Relaxed structures from a DFT study of an O vacancy near the interface of amorphous La2O3 on amorphous HfO2

They can include metastable forms and reference structures, such as a clean host or a free molecule. Learned potentials proposed many of the starting structures, and made any amorphous part.

A periodic cell (Hf40La36O133, charge -2), relaxed in r2SCAN:
209
Lattice="11 0 0 0 11 0 0 0 24.8596" pbc="T T T"
La 1.767 9.092 0.028
La 1.316 4.709 0.328
O 4.133 6.101 0.29
Hf 9.693 7.172 0.274
O 8.244 2.144 0.375
O 0.59 10.856 0.848
La 7.582 10.634 0.851
O 0.643 7.177 0.987
La 4.33 1.94 1.082
O 8.778 8.581 1.316
La 7.629 4.325 1.426
O 0.274 3.058 1.504
O 9.365 5.807 1.787
O 5.68 8.115 1.828
O 2.749 8.712 2.075
O 5.951 0.536 2.242
O 3.647 3.792 2.366
La 0.76 0.761 2.947
La 4.103 5.988 2.854
O 6.393 5.563 3.118
O 3.224 0.839 3.179
La 4.516 9.744 3.215
La 7.717 7.618 3.304
La 0.84 7.909 3.371
O 9.5 0.138 3.454
O 8.209 3.391 3.539
La 10.586 4.252 3.668
O 1.61 5.826 3.897
La 7.548 1.177 3.996
O 0.943 2.562 4.546
La 3.431 2.78 4.534
O 9.724 7.837 4.454
O 6.622 9.349 4.489
O 1.081 10.018 4.509
O 3.849 8.176 4.99
O 4.308 4.92 5.074
O 5.765 2.22 5.268
La 6.649 4.456 5.267
La 9.867 10.042 5.662
O 7.33 6.614 5.83
O 9.967 4.343 5.872
O 8.461 0.887 6.194
La 2.636 10.463 6.23
La 2.61 6.373 6.314
O 0.678 7.661 6.506
La 5.721 8.227 6.486
La 9.607 6.55 6.607
O 2.806 1.911 6.75
La 0.46 2.604 6.904
O 5.074 10.442 7.113
O 0.552 10.861 7.21
La 6.565 1.207 7.418
O 1.641 4.535 7.644
O 9.083 8.802 7.662
O 4.312 5.807 7.916
O 3.041 8.715 7.852
O 6.458 3.503 7.977
La 3.906 3.484 8.251
La 0.645 8.828 8.541
O 9.62 6.001 8.938
O 5.914 8.112 9.093
O 0.477 2.381 9.338
La 4.357 9.962 9.369
O 7.418 0.224 9.545
O 4.479 1.365 9.553
La 7.695 4.814 9.553
La 8.047 8.904 9.695
La 0.582 4.94 9.904
La 3.987 6.62 9.981
O 1.707 7.089 10.017
O 2.08 10.333 10.022
La 9.71 0.965 10.199
O 2.897 4.055 10.356
O 10.235 9.589 10.416
O 9.043 3.322 10.545
La 2.14 1.455 10.705
O 5.885 4.108 11.138
La 6.164 1.788 11.298
O 3.93 8.597 11.568
O 7.839 5.98 11.709
La 1.322 8.861 11.782
O 8.375 1.163 12.159
O 0.104 1.337 12.21
O 4.434 5.912 12.349
O 10.814 7.085 12.347
O 7.642 9.548 12.346
O 3.877 1.655 12.362
O 0.948 4.64 12.409
La 3.174 3.929 12.775
Hf 6.386 5.171 12.83
La 9.633 3.225 12.881
La 8.697 7.682 13.083
O 2.056 10.732 13.223
O 7.222 3.324 13.347
Hf 4.254 7.718 13.336
O 6.046 0.784 13.613
O 2.244 7.488 13.583
O 6.253 7.21 13.669
Hf 8.054 10.966 13.663
Hf 0.752 6.159 13.817
Hf 3.885 0.393 14.005
O 9.898 9.879 14.115
Hf 0.431 0.583 14.152
O 4.434 9.463 14.415
O 5.244 4.392 14.47
O 9.605 1.518 14.562
O 1.359 2.291 14.608
O 10.594 4.561 14.703
O 7.92 5.839 14.803
O 2.414 5.029 14.862
Hf 6.311 2.476 14.963
O 10.33 7.244 15.005
O 4.211 2.018 15.069
O 7.658 9.001 15.413
O 4.485 7.086 15.474
O 7.511 0.796 15.687
Hf 6.595 7.142 15.749
O 2.73 10.881 15.898
Hf 1.149 3.723 15.965
O 8.084 3.354 16.077
Hf 4.156 4.892 16.127
Hf 9.395 5.427 16.15
Hf 9.731 8.914 16.062
O 0.01 0.024 16.195
Hf 3.974 9.12 16.411
O 5.137 0.043 16.48
Hf 9.306 1.452 16.724
O 0.426 5.669 16.833
O 5.464 3.052 16.867
O 2.928 3.436 16.865
O 8.671 7.198 17.008
O 10.689 2.947 17.135
Hf 6.841 10.283 17.061
Hf 3.788 1.538 17.19
O 5.966 5.595 17.185
O 2.266 8.392 17.188
O 5.78 8.48 17.217
O 8.843 10.409 17.421
O 3.372 6.046 17.599
Hf 1.461 10.351 17.562
O 10.88 8.911 17.714
Hf 7.113 3.688 17.886
O 1.863 1.386 18.025
O 8.778 4.897 18.062
O 7.864 1.81 18.203
Hf 1.435 6.604 18.279
O 3.509 10.35 18.271
O 10.129 1.06 18.937
O 1.436 4.506 18.961
Hf 4.843 6.299 18.966
O 6.286 10.359 19.016
O 4.636 1.721 19.136
Hf 0.593 2.642 19.151
Hf 8.894 6.507 19.246
O 8.492 8.501 19.241
Hf 9.844 10.021 19.309
O 6.844 6.577 19.621
O 10.875 6.889 19.581
O 0.909 10.315 19.579
O 4.507 4.576 19.811
O 7.073 3.458 19.872
O 2.769 6.627 20.01
Hf 4.488 10.828 19.979
O 4.803 8 20.073
Hf 6.71 8.678 20.196
O 9.978 3.239 20.327
Hf 8.446 1.833 20.361
O 1.757 2.604 20.799
Hf 5.298 2.877 20.807
Hf 2.46 4.685 20.796
O 8.632 10.766 20.799
O 3.157 9.696 21.13
O 10.374 8.956 21.188
O 9.073 5.851 21.296
O 0.659 5.167 21.484
Hf 1.238 9.889 21.472
O 5.713 9.977 21.461
O 6.735 1.672 21.587
O 4.124 1.087 21.659
Hf 3.647 7.647 21.838
O 7.54 8.077 21.878
O 3.741 3.516 22.007
Hf 10.854 6.969 22.026
Hf 10.085 4.066 22.29
O 1.623 8.031 22.271
O 9.044 2.273 22.42
O 6.166 4.191 22.366
O 3.041 5.822 22.516
O 1.053 0.43 22.634
Hf 7.442 6.132 22.675
O 5.409 6.698 22.739
Hf 8.943 9.316 22.651
Hf 2.479 2.002 22.777
Hf 4.924 10.654 23.187
O 0.632 3.123 23.341
Hf 7.22 2.582 23.476
O 8.427 4.468 23.571
Hf 4.548 4.758 23.606
O 3.926 8.749 23.612
O 10.701 5.771 23.69
O 10.555 8.599 23.709
O 8.836 10.843 23.804
O 3.292 0.559 24.126
O 5.984 1.048 24.142
O 6.308 9.44 24.187
O 3.084 3.341 24.336
La 10.437 1.436 24.513
O 5.823 3.617 24.843
Hf 5.463 7.678 24.767

A periodic cell (Hf40La36O133, charge +2), relaxed in HSE06:
209
Lattice="11 0 0 0 11 0 0 0 24.8596" pbc="T T T"
Hf 4.907 7.835 0.175
O 8.243 2.265 0.374
O 3.763 6.01 0.383
Hf 9.87 7.146 0.44
La 1.358 4.728 0.633
O 0.516 10.906 0.836
La 7.63 10.474 0.892
La 4.427 1.809 1.141
O 0.59 7.669 1.139
O 3.427 8.882 1.224
O 8.535 8.326 1.28
O 0.332 2.905 1.581
La 7.59 4.248 1.614
O 9.506 5.583 1.656
O 5.672 7.783 1.993
O 6.045 0.347 2.294
O 4.252 3.536 2.537
La 0.775 0.691 2.975
O 1.565 5.46 2.973
La 4.183 5.818 2.994
O 3.267 0.708 3.137
La 4.538 9.598 3.192
O 6.526 5.483 3.314
O 9.495 0.023 3.463
La 7.69 7.535 3.46
O 8.251 3.281 3.588
La 0.987 7.728 3.626
La 10.626 4.069 3.667
La 7.572 1.107 4.041
O 9.825 7.699 4.431
O 1.195 9.905 4.43
O 3.445 7.739 4.485
O 1.054 2.438 4.57
La 3.559 2.603 4.58
O 6.428 9.106 4.575
O 4.271 4.8 5.198
O 5.83 2.132 5.345
La 6.64 4.369 5.431
La 9.934 9.968 5.66
O 10.181 4.291 5.892
O 7.363 6.539 5.971
O 8.445 0.688 6.175
La 2.692 10.445 6.227
O 0.769 7.481 6.404
La 2.748 6.301 6.526
La 9.671 6.449 6.641
La 5.737 8.086 6.662
O 2.913 1.811 6.806
La 0.602 2.572 6.93
O 5.131 10.333 7.133
O 0.653 10.757 7.121
La 6.614 1.113 7.458
O 1.798 4.451 7.696
O 3.167 8.558 7.68
O 9.267 8.727 7.663
O 6.547 3.43 7.988
O 4.474 5.756 8.008
La 3.987 3.406 8.333
La 0.697 8.757 8.496
O 9.685 5.904 8.929
O 6.019 8.114 9.068
O 0.538 2.296 9.326
La 4.412 9.893 9.371
O 7.511 0.189 9.53
O 4.533 1.278 9.583
La 7.758 4.789 9.589
La 8.159 8.936 9.684
La 0.598 4.843 9.931
O 2.167 10.233 9.929
O 1.75 7.03 9.96
La 4.005 6.534 10.066
La 9.732 1 10.238
O 10.343 9.615 10.338
O 2.911 3.965 10.41
O 9.195 3.378 10.568
La 2.165 1.35 10.703
O 5.904 4.106 11.116
La 6.136 1.786 11.324
O 3.956 8.533 11.546
La 1.351 8.825 11.739
O 7.861 5.937 11.765
O 8.351 1.209 12.15
O 0.1 1.358 12.218
O 7.712 9.555 12.328
O 3.86 1.654 12.357
O 0.928 4.681 12.42
O 4.405 5.875 12.379
O 10.799 7.154 12.375
La 3.115 3.893 12.804
Hf 6.36 5.152 12.824
La 9.616 3.258 12.897
La 8.673 7.674 13.114
O 2.039 10.739 13.173
Hf 4.242 7.703 13.341
O 7.194 3.329 13.358
O 6.027 0.783 13.602
O 2.235 7.499 13.57
Hf 8.053 10.995 13.641
O 6.239 7.206 13.677
Hf 0.734 6.192 13.818
Hf 3.866 0.391 13.991
Hf 0.415 0.593 14.127
O 9.875 9.907 14.152
O 4.399 9.456 14.413
O 5.23 4.407 14.495
O 9.582 1.535 14.552
O 1.336 2.306 14.601
O 10.572 4.598 14.722
O 2.383 5.05 14.874
O 7.899 5.881 14.894
Hf 6.275 2.485 14.958
O 10.301 7.268 15.043
O 4.183 2.027 15.054
O 4.463 7.079 15.483
O 7.645 8.995 15.458
O 7.482 0.807 15.679
Hf 6.555 7.167 15.751
O 2.692 10.909 15.861
Hf 1.115 3.727 15.955
O 8.058 3.349 16.086
Hf 4.111 4.933 16.108
Hf 9.716 8.951 16.068
O 10.965 0.077 16.21
Hf 9.399 5.474 16.184
Hf 3.942 9.156 16.402
O 5.108 0.056 16.461
Hf 9.255 1.518 16.683
O 5.428 3.091 16.85
O 2.901 3.487 16.861
O 0.412 5.688 16.863
Hf 6.805 10.298 17.045
O 8.713 7.248 17.11
Hf 3.756 1.588 17.152
O 10.648 2.995 17.155
O 2.227 8.444 17.193
O 5.736 8.5 17.212
O 5.942 5.647 17.288
O 8.806 10.47 17.425
Hf 1.438 10.425 17.521
O 3.344 6.091 17.628
O 10.845 8.977 17.754
Hf 7.077 3.697 17.869
O 1.825 1.47 17.991
O 8.709 4.944 18.082
O 7.824 1.851 18.22
Hf 1.406 6.681 18.25
O 3.481 10.447 18.233
O 1.415 4.562 19.017
Hf 4.812 6.288 18.954
O 6.254 10.332 19.021
O 10.033 1.194 19.062
O 4.628 1.782 19.115
Hf 0.564 2.706 19.166
Hf 8.895 6.577 19.224
Hf 9.781 10.132 19.243
O 8.434 8.55 19.342
O 0.813 10.521 19.496
O 10.846 6.941 19.624
O 4.424 4.591 19.808
O 7.022 3.523 19.878
Hf 4.486 10.921 19.924
O 6.865 6.52 20.024
O 2.655 6.72 19.98
O 4.814 7.992 20.066
Hf 6.673 8.725 20.288
Hf 8.429 2 20.36
O 9.973 3.405 20.39
O 1.723 2.671 20.835
Hf 5.219 2.898 20.825
Hf 2.471 4.731 20.785
O 8.527 10.858 20.783
O 3.047 9.806 20.904
O 10.365 9.136 21.149
O 9.129 6.018 21.344
Hf 1.175 10.1 21.356
O 5.668 10.035 21.475
O 6.718 1.778 21.616
O 0.778 5.309 21.645
Hf 3.431 7.854 21.616
O 4.098 1.141 21.653
Hf 10.838 7.065 21.954
O 3.671 3.57 22.1
O 7.476 8.142 22.078
O 6.026 4.296 22.238
Hf 7.213 5.939 22.271
O 3.513 6.017 22.328
O 1.504 8.244 22.261
Hf 10.135 4.154 22.365
Hf 8.807 9.605 22.432
O 9.049 2.384 22.477
O 1.007 0.464 22.706
Hf 2.438 2.082 22.849
Hf 4.919 10.706 23.222
O 0.628 3.172 23.401
O 8.305 4.66 23.399
O 3.867 8.781 23.375
Hf 7.21 2.642 23.507
O 9.939 8.251 23.471
Hf 4.49 4.774 23.75
O 10.671 5.858 23.752
O 5.952 6.467 23.76
O 8.842 10.867 23.843
O 3.27 0.561 24.109
O 6.024 1.075 24.152
O 3.074 3.336 24.473
O 6.03 9.466 24.466
La 10.401 1.552 24.59
La 1.738 9.378 24.708
O 5.884 3.684 24.798

A periodic cell (Hf40La36O133, charge +1, net moment 1 μB), relaxed in HSE06:
209
Lattice="11 0 0 0 11 0 0 0 24.8596" pbc="T T T"
O 5.863 3.639 0.005
Hf 4.782 7.821 0.24
Hf 9.713 7.123 0.338
O 8.227 2.148 0.397
O 3.678 5.966 0.422
La 1.349 4.774 0.606
La 7.571 10.531 0.841
O 0.494 10.884 0.856
O 0.524 7.568 1.018
La 4.401 1.831 1.136
O 8.553 8.408 1.288
O 3.278 8.795 1.322
O 0.302 2.949 1.572
La 7.643 4.187 1.584
O 9.442 5.658 1.706
O 5.609 7.759 2.032
O 6.024 0.415 2.295
O 4.063 3.553 2.529
La 0.801 0.694 2.985
O 1.548 5.553 3.05
La 4.173 5.786 3.018
O 3.269 0.686 3.188
La 4.569 9.621 3.204
O 6.499 5.415 3.255
La 7.689 7.495 3.387
La 0.833 7.754 3.416
O 9.575 0.058 3.536
O 8.269 3.255 3.601
La 10.624 4.072 3.687
La 7.587 1.058 4.051
O 9.813 7.676 4.391
O 1.213 9.833 4.38
O 6.59 9.223 4.491
O 1.057 2.452 4.57
La 3.562 2.58 4.611
O 3.819 7.923 4.811
O 4.267 4.788 5.192
O 5.852 2.129 5.327
La 6.669 4.354 5.397
La 9.918 9.943 5.661
O 10.142 4.276 5.901
O 7.358 6.55 5.875
O 8.438 0.674 6.209
La 2.681 10.364 6.188
La 2.728 6.327 6.526
O 0.735 7.486 6.455
La 5.727 8.147 6.502
La 9.652 6.444 6.633
O 2.893 1.799 6.812
La 0.591 2.54 6.933
O 5.096 10.352 7.073
O 0.633 10.734 7.091
La 6.597 1.121 7.454
O 1.768 4.44 7.697
O 3.104 8.575 7.739
O 9.216 8.709 7.664
O 6.549 3.439 7.968
O 4.408 5.729 8.014
La 3.957 3.407 8.329
La 0.668 8.76 8.512
O 9.669 5.891 8.916
O 5.964 8.118 9.05
O 0.509 2.273 9.32
La 4.382 9.901 9.331
O 7.479 0.183 9.535
O 4.532 1.278 9.577
La 7.753 4.771 9.582
La 8.103 8.917 9.667
La 0.599 4.843 9.915
O 2.134 10.245 9.947
La 4.015 6.585 10.039
O 1.74 7.028 9.974
La 9.714 0.975 10.239
O 10.296 9.603 10.345
O 2.882 3.915 10.406
O 9.178 3.367 10.573
La 2.151 1.361 10.709
O 5.894 4.091 11.114
La 6.129 1.769 11.321
O 3.952 8.564 11.544
O 7.84 5.959 11.74
La 1.341 8.833 11.742
O 8.349 1.203 12.156
O 0.094 1.347 12.214
O 7.688 9.553 12.347
O 3.858 1.655 12.361
O 0.93 4.681 12.409
O 4.407 5.892 12.352
O 10.795 7.152 12.372
La 3.125 3.904 12.787
Hf 6.356 5.153 12.805
La 9.622 3.25 12.896
La 8.675 7.681 13.116
O 2.038 10.734 13.186
Hf 4.243 7.717 13.33
O 7.208 3.343 13.358
O 6.029 0.794 13.604
O 2.239 7.504 13.559
O 6.238 7.199 13.67
Hf 8.051 10.993 13.651
Hf 0.741 6.19 13.809
Hf 3.866 0.398 13.994
Hf 0.413 0.591 14.129
O 9.879 9.908 14.139
O 4.415 9.466 14.408
O 5.225 4.405 14.476
O 9.591 1.538 14.56
O 1.347 2.303 14.587
O 10.581 4.604 14.713
O 2.388 5.053 14.856
O 7.922 5.905 14.901
Hf 6.286 2.491 14.958
O 10.326 7.281 15.042
O 4.197 2.021 15.066
O 4.457 7.098 15.467
O 7.664 8.986 15.467
O 7.489 0.798 15.679
Hf 6.547 7.166 15.738
Hf 1.131 3.725 15.942
O 2.715 10.905 15.87
O 8.053 3.335 16.083
Hf 4.117 4.942 16.101
Hf 9.747 8.971 16.073
O 10.986 0.049 16.197
Hf 9.432 5.499 16.183
Hf 3.955 9.165 16.401
O 5.125 0.055 16.479
Hf 9.255 1.532 16.704
O 5.435 3.091 16.85
O 2.915 3.494 16.85
O 0.442 5.691 16.854
O 10.66 3.011 17.137
O 8.777 7.267 17.13
Hf 6.821 10.292 17.052
Hf 3.786 1.596 17.172
O 5.941 5.637 17.216
O 2.254 8.458 17.217
O 5.743 8.498 17.209
O 8.82 10.466 17.417
Hf 1.464 10.436 17.531
O 3.358 6.098 17.618
O 10.878 8.993 17.768
Hf 7.08 3.715 17.865
O 1.842 1.489 17.969
O 8.728 4.943 18.058
O 7.805 1.855 18.215
Hf 1.426 6.673 18.261
O 3.5 10.479 18.259
Hf 4.857 6.322 18.937
O 10.039 1.216 18.975
O 1.444 4.56 19.007
O 6.273 10.325 19.035
O 4.653 1.808 19.145
Hf 0.59 2.712 19.156
Hf 8.878 6.588 19.198
Hf 9.809 10.153 19.236
O 8.479 8.584 19.376
O 0.839 10.582 19.506
O 10.853 6.919 19.635
O 6.848 6.635 19.7
O 4.474 4.633 19.825
O 7.048 3.548 19.874
O 2.658 6.718 19.99
Hf 4.517 10.941 19.957
O 4.797 8 20.082
Hf 8.45 2.005 20.348
Hf 6.679 8.696 20.269
O 10.003 3.385 20.38
O 1.75 2.671 20.829
Hf 5.28 2.951 20.849
Hf 2.5 4.733 20.785
O 8.593 10.902 20.781
O 3.077 9.816 20.935
O 10.396 9.135 21.102
O 9.083 5.989 21.372
Hf 1.195 10.096 21.351
O 5.68 10.009 21.503
O 6.74 1.77 21.594
O 0.783 5.28 21.616
Hf 3.438 7.835 21.631
O 4.115 1.147 21.678
Hf 10.843 7.039 21.905
O 3.709 3.577 22.099
O 7.497 8.127 22.076
O 1.508 8.22 22.215
Hf 10.157 4.122 22.369
O 6.13 4.279 22.369
O 3.479 6.002 22.359
Hf 8.847 9.597 22.397
O 9.062 2.343 22.45
O 1.013 0.454 22.707
Hf 7.392 6.013 22.689
Hf 2.456 2.077 22.841
Hf 4.874 10.68 23.235
O 0.637 3.156 23.399
O 10.057 8.326 23.44
O 3.796 8.767 23.417
Hf 7.22 2.609 23.495
O 8.403 4.484 23.576
O 10.672 5.843 23.703
Hf 4.497 4.756 23.767
O 8.833 10.85 23.811
O 5.826 6.473 23.86
O 3.251 0.569 24.128
O 6.01 1.046 24.131
O 3.06 3.331 24.458
La 10.403 1.537 24.591
O 5.903 9.47 24.568
La 1.639 9.316 24.689

A periodic cell (Hf40La36O133), relaxed in HSE06:
209
Lattice="11 0 0 0 11 0 0 0 24.8596" pbc="T T T"
La 2.005 9.197 0.117
La 1.231 4.66 0.304
O 4.408 6.167 0.298
O 8.288 2.193 0.368
Hf 9.759 7.124 0.374
O 0.644 7.38 0.901
La 7.601 10.504 0.898
O 0.736 10.854 0.873
La 4.404 1.925 1.105
O 8.886 8.513 1.439
O 0.33 3.01 1.501
La 7.618 4.35 1.466
O 5.95 8.534 1.567
O 9.528 5.633 1.721
O 2.919 8.595 2.065
O 6.053 0.573 2.266
O 3.783 3.762 2.385
La 4.063 5.949 2.851
La 0.807 0.784 2.975
O 3.3 0.813 3.143
O 6.398 5.686 3.071
La 4.607 9.762 3.224
O 9.552 0.187 3.446
La 7.737 7.671 3.4
La 0.864 7.951 3.375
O 8.198 3.484 3.548
La 10.657 4.259 3.685
O 1.63 5.852 3.756
La 7.621 1.258 3.989
O 1.034 2.576 4.528
La 3.515 2.738 4.545
O 9.771 7.845 4.453
O 6.612 9.331 4.497
O 1.129 10.01 4.475
O 4.306 4.932 5.033
O 3.872 8.218 5.013
O 5.824 2.267 5.256
La 6.618 4.519 5.255
La 9.903 10.066 5.671
O 7.353 6.642 5.817
O 10.102 4.368 5.86
O 8.451 0.853 6.163
La 2.681 10.432 6.224
La 2.635 6.373 6.338
O 0.711 7.621 6.513
La 5.708 8.233 6.524
La 9.633 6.552 6.615
O 2.88 1.923 6.74
La 0.561 2.622 6.897
O 5.091 10.451 7.114
O 0.604 10.846 7.158
La 6.579 1.227 7.393
O 9.157 8.808 7.65
O 1.716 4.524 7.651
O 3.064 8.71 7.844
O 4.327 5.829 7.905
O 6.475 3.507 7.997
La 3.928 3.497 8.288
La 0.66 8.847 8.526
O 9.624 5.944 8.901
O 5.928 8.155 9.086
O 0.5 2.363 9.304
La 4.362 9.971 9.361
O 7.443 0.268 9.504
O 4.456 1.359 9.58
La 7.728 4.804 9.578
La 8.065 8.991 9.657
La 0.572 4.911 9.89
La 3.961 6.649 9.965
O 1.692 7.09 10.007
O 2.102 10.319 10.014
La 9.711 1.018 10.199
O 2.879 4.04 10.367
O 10.252 9.648 10.363
O 9.152 3.384 10.559
La 2.134 1.432 10.693
O 5.889 4.091 11.125
La 6.106 1.79 11.3
O 3.921 8.589 11.553
O 7.851 5.928 11.763
La 1.315 8.849 11.753
O 8.335 1.197 12.127
O 0.078 1.361 12.204
O 4.415 5.907 12.317
O 7.65 9.542 12.317
O 3.826 1.677 12.377
O 0.908 4.672 12.399
O 10.773 7.143 12.372
La 3.126 3.951 12.747
Hf 6.351 5.148 12.819
La 9.594 3.252 12.878
La 8.653 7.676 13.107
O 2.016 10.719 13.219
Hf 4.23 7.71 13.316
O 7.186 3.319 13.356
O 2.227 7.472 13.546
O 6.007 0.775 13.587
Hf 8.024 10.983 13.613
O 6.221 7.191 13.672
Hf 0.722 6.176 13.801
Hf 3.843 0.382 13.996
Hf 0.386 0.582 14.115
O 9.843 9.891 14.121
O 4.387 9.447 14.416
O 9.561 1.52 14.536
O 5.195 4.374 14.471
O 1.317 2.273 14.613
O 10.574 4.578 14.717
O 2.369 5.022 14.866
O 7.892 5.853 14.858
Hf 6.271 2.462 14.958
O 10.307 7.254 15.034
O 4.186 1.983 15.086
O 7.643 8.953 15.45
O 4.438 7.058 15.467
O 7.471 0.759 15.66
Hf 6.53 7.119 15.745
O 2.704 10.873 15.91
Hf 1.107 3.703 15.953
O 8.037 3.292 16.064
Hf 4.101 4.89 16.111
Hf 9.713 8.953 16.069
O 10.968 0.013 16.182
Hf 9.403 5.49 16.154
Hf 3.93 9.105 16.41
O 5.106 0.01 16.495
Hf 9.26 1.45 16.659
O 5.438 3.028 16.875
O 2.888 3.426 16.858
O 0.404 5.655 16.892
Hf 6.819 10.248 17.03
O 8.721 7.22 17.078
Hf 3.758 1.526 17.173
O 10.68 2.89 17.163
O 5.916 5.576 17.193
O 2.212 8.376 17.189
O 5.737 8.447 17.208
O 8.812 10.449 17.437
O 3.34 6.036 17.637
Hf 1.433 10.351 17.56
O 10.834 8.964 17.747
Hf 7.105 3.665 17.86
O 8.743 4.899 18.034
O 1.842 1.373 18.055
O 7.907 1.83 18.216
Hf 1.43 6.589 18.309
O 3.473 10.311 18.264
O 1.418 4.508 19.016
Hf 4.83 6.245 18.967
O 6.239 10.305 18.981
O 10.109 1.053 19.148
O 4.611 1.681 19.145
Hf 0.565 2.63 19.172
Hf 8.887 6.528 19.194
O 8.472 8.509 19.254
Hf 9.842 10.016 19.341
O 6.841 6.521 19.614
O 10.857 6.957 19.648
O 0.915 10.3 19.581
O 4.447 4.555 19.844
O 7.021 3.425 19.866
Hf 4.46 10.784 19.939
O 2.708 6.631 20.093
O 4.771 7.935 20.078
Hf 6.669 8.621 20.149
O 9.939 3.299 20.335
Hf 8.437 1.866 20.361
O 1.721 2.608 20.845
Hf 5.256 2.838 20.791
Hf 2.428 4.67 20.836
O 8.488 10.761 20.815
O 3.144 9.641 21.143
O 9.076 5.875 21.299
O 10.335 9.105 21.271
O 5.732 9.956 21.401
O 0.636 5.203 21.51
Hf 1.224 9.938 21.486
O 6.707 1.69 21.648
O 4.119 1.05 21.657
Hf 3.597 7.636 21.843
O 7.544 7.943 21.803
Hf 10.816 7.016 21.945
O 3.73 3.496 22.034
Hf 10.097 4.06 22.295
O 6.11 4.226 22.326
O 9.07 2.236 22.439
O 1.534 8.121 22.442
Hf 7.318 5.946 22.476
Hf 8.566 9.545 22.545
O 2.987 5.829 22.597
O 1.096 0.437 22.697
O 5.36 6.682 22.666
Hf 2.485 2.006 22.817
Hf 5.007 10.715 23.12
O 0.64 3.12 23.373
O 9.676 8.037 23.386
Hf 7.248 2.584 23.508
O 8.369 4.465 23.461
Hf 4.516 4.766 23.632
O 4.1 8.819 23.622
O 10.652 5.74 23.686
O 6.687 9.421 23.842
O 9.081 10.722 23.971
O 3.384 0.57 24.133
O 6.076 0.978 24.2
O 3.083 3.37 24.382
La 10.473 1.431 24.578
Hf 5.646 7.741 24.64
O 5.849 3.612 24.8
